DFT results

V5GaB2 in I4/mcm
functional: r²SCAN
magnetization M: 0.00 Bohr magnetons per atom

Ca7Fe2O10 in P-3m1
functional: r2SCAN+U
magnetization M: 0.00 Bohr magnetons per atom

NiCuSb2 in P-3m1
functional: r²SCAN
magnetization M: 0.00 Bohr magnetons per atom

PrB6 in Pm-3m
functional: GGA-PBE
remark: 4f moments left out
magnetization M: 0.00 Bohr magnetons per atom